Computed values

compound; system; functional; remark; desorption energy of the etch product [eV]
amorphous Al2O3 with 7.2 F per nm²; reaction Al(hfac)2* + F* → Al vacancy + AlF(hfac)2(g) at a top Al atom (originally bonded to 2 O and 2 F), 1.11 nm² cell; RPBE//r2SCAN+rVV10; "not checked against measurements; a state may be metastable; crowded by its periodic images; one patch of a glass that a learned potential made; the surface is metastable, as it has a lower form"; 0.07
fluorinated (-111) surface of monoclinic HfO2 with 18.3 F atoms per nm²; reaction Hf(acnac)* + 3 F* → Hf vacancy + HfF3(acnac)(g) (acnac = 4-iminopent-2-en-2-olate) at a top Hf atom (originally bonded to already come out onto the surface, 6.3 Å from its site, and has 6 F), rebuilt surface geometry, in-plane cell area 1.31 nm²; HSE06-D3(BJ)//r2SCAN+rVV10; "not checked against measurements; the surface has many rebuilt forms, and lower ones may exist; the surface is metastable, as it has a lower form"; 3.19
α-AlF3 (11-20); reaction AlCl3* → Al vacancy + AlCl3(g) at a top Al atom (originally bonded to 5 F), surface unit cell of 1.39 nm²; HSE06-D3(BJ)//r2SCAN+rVV10; "not checked against measurements; a state may be metastable"; 2.62
NiCl2 (10-14) with one NiCl2 unit added; reaction Ni(PMe3)2* + 2 Cl* → NiCl2(PMe3)2(g) at the added Ni atom (originally bonded to 4 Cl), surface unit cell of 1.44 nm²; RPBE//r2SCAN+rVV10; "not checked against measurements; another spin state is close in energy"; -0.43